Calculated properties

Formula; Symmetry; Functional; Remark; Result
Tl3Dy2ErTe6; C2/m; r²SCAN+rVV10 shifted to the HSE06 gap; -; "refractive index at long wavelengths 3.01; electronic permittivity 9.06; refractive index at 589 nm 3.50; birefringence at long wavelengths 0.077; birefringence at 589 nm 0.077; onset of direct absorption at 1 per μm 2.37 eV"
C12H12ClFN2O3; P-1; r²SCAN+rVV10; -; energy of formation -0.28 eV per atom
Tl3FeCl5; I422; r²SCAN+U+rVV10; -; net moment 0.00 μB per atom
Ra2ZnN2; I4/mmm; r2SCAN; -; "mean Bader charge (Ra) 1.41 e; mean Bader charge (Zn) 0.53 e; mean Bader charge (N) -1.68 e"
AgPd4Se8; F-43m; r2SCAN; metallic, and in good metals electrons carry most of the heat; "bulk over shear modulus 3.64; longitudinal sound speed 3.44 km/s; transverse sound speed 1.54 km/s; mean sound speed 1.74 km/s; Debye temperature 182 K; minimum lattice thermal conductivity 0.45 W/(m K)"
Ca3RhAg2; Cmmm; r2SCAN; -; "colour CIELAB (L*) 85; colour CIELAB (a*) 0.00; colour CIELAB (b*) 7; colour CIELAB (C*) 7"
orthorhombic InVO4; -; r2SCAN; -; "quadrupole coupling size (V) 1.19 MHz; highest NQR line (V) 0.253 MHz"
FrSn5Cl11; C2/m; r²SCAN+rVV10; -; "field gradient Vzz (Fr) -16.0 ×10²¹ V/m²; field gradient's asymmetry (Fr) 0.81"
Ba3SrPtBi2; Immm; r²SCAN+rVV10 shifted to the HSE06 gap; -; "calculated onset above band gap 0.31 eV; onset of direct absorption at 10 per μm 1.35 eV; direct absorption at 589 nm 37 per μm; efficiency of an ideal solar cell 0.5 μm thick by direct absorption 19.6 %"
Sr2CaWN4; Pmn2_1; r2SCAN; -; "nearest neighbours (W–N) 1.84 Å; nearest neighbours (Ca–N) 2.25 Å; nearest neighbours (Sr–N) 2.40 Å"
Ba2Ag5Al5; Pmmm; r2SCAN; -; states at the Fermi level 0.41 per eV per atom
Fe2SiP; Pmc2_1; r2SCAN; -; "plasma frequency 1.98 eV; rms Fermi velocity 2.09 ×10⁵ m/s; resistivity times mean free path 29.6 ×10⁻¹⁶ Ω m²; lowest plasma frequency 0.92 eV; highest plasma frequency 2.67 eV; resistivity times mean free path along best axis 17.5 ×10⁻¹⁶ Ω m²"
CaIrPdGe2; I-4m2; r2SCAN; -; "colour CIELAB (L*) 75; colour CIELAB (a*) 0.00; colour CIELAB (b*) 12; colour CIELAB (C*) 12"
SrMoO3(HAsO4)·H2O; C2/c; r2SCAN; -; "gap slope with pressure -24.5 meV/GPa; calculated gap slope with log volume 1.02 eV; calculated least direct gap slope with log volume 0.87 eV; hydrostatic bulk modulus 41.4 GPa"
ScPt3Ga2; P6_3/mmc; r2SCAN; -; "interband ε2 (3 eV) 15; interband ε2 (5 eV) 9.3"
BaIrZn2Sn; P4/mmm; r2SCAN; -; "colour CIELAB (L*) 70; colour CIELAB (a*) 3; colour CIELAB (b*) -3; colour CIELAB (C*) 4"
K3BiS3; P213; r²SCAN+rVV10; -; mean electron mass 2.90 electron masses
Ba2Pd2SbAs; P-6m2; r²SCAN+rVV10; -; "electrons per atom (filled shells, Sb 5p) 4.1; band centre from the Fermi level (filled shells, Sb 5p) -2.11 eV; electrons per atom (filled shells, As 4s) 1.7; band centre from the Fermi level (filled shells, As 4s) -10.14 eV; electrons per atom (filled shells, As 4p) 4.3; band centre from the Fermi level (filled shells, As 4p) -2.07 eV"
Pd5Pt2Cu4; C2/m; r2SCAN; -; "colour CIELAB (L*) 84; colour CIELAB (a*) 1; colour CIELAB (b*) 5; colour CIELAB (C*) 5"
Pt3Al5Si; C2/c; r2SCAN; -; energy of formation -0.91 eV per atom
skutterudite LaFe4As12; -; r2SCAN; -; "site moments (La) -0.07 μB; site moments (Fe) 0.37 μB"
Y2Zn12Ga5; R-3m; r2SCAN; -; "plasma frequency 4.24 eV; rms Fermi velocity 6.78 ×10⁵ m/s; resistivity times mean free path 19.8 ×10⁻¹⁶ Ω m²; lowest plasma frequency 3.51 eV; highest plasma frequency 4.56 eV; resistivity times mean free path along best axis 17.1 ×10⁻¹⁶ Ω m²"
CsK2As; Fm-3m; r²SCAN+rVV10 shifted to the HSE06 gap; -; "direct absorption at 589 nm 11 per μm; efficiency of an ideal solar cell 0.5 μm thick by direct absorption 26.9 %"
SrY2F8; C2; r²SCAN + spin-orbit coupling; -; "valence spin splitting 1 meV; conduction spin splitting 0.00 meV"
V12RhPt3; Pmmm; r2SCAN; -; net moment 0.00 μB per atom
hydrodresserite (BaAl2(CO3)2(OH)4·3H2O); -; r²SCAN+rVV10 shifted to the HSE06 gap; -; "refractive index at 589 nm (perpendicular to the ac plane) 1.54; refractive index at 589 nm (nearly perpendicular to the bc plane) 1.62; refractive index at 589 nm (at 5° from c) 1.63"
EuPt4B; P6/mmm; r2SCAN; -; "mean Bader basin volume (Eu) 17.7 Å³; mean Bader basin volume (Pt) 18.7 Å³; mean Bader basin volume (B) 6.2 Å³"
Hf2TiAgC; P4/mmm; r2SCAN; -; "unscreened plasma energy of free electrons 3.09 eV; lowest plasmon 15.54 eV; sunlight absorbed by an opaque piece 52 %; daylight through a 10 nm film 25 %; width of hyperbolic range 0.00 eV; mean interband ε2 from 800 to 2500 nm 17"
Cu6Zn2Ge; P-1; r2SCAN; -; "absorption of a small sphere in water (400 to 700 nm) 18 μm²/μm³; absorption of a small sphere in water (700 to 1350 nm) 2.1 μm²/μm³"
CsAuPo; Pmma; r²SCAN+rVV10; -; "mean Bader basin volume (Cs) 39.9 Å³; mean Bader basin volume (Au) 31.6 Å³; mean Bader basin volume (Po) 49.4 Å³"
Sr2YCu2AlO7; Ima2; r2SCAN; -; "bulk over shear modulus 1.95; longitudinal sound speed 6.34 km/s; transverse sound speed 3.50 km/s; mean sound speed 3.90 km/s; Debye temperature 498 K; minimum lattice thermal conductivity 1.4 W/(m K)"
ZrTi2Pd4As4; Pm; r2SCAN; -; elastic constant (C46) -0.3 GPa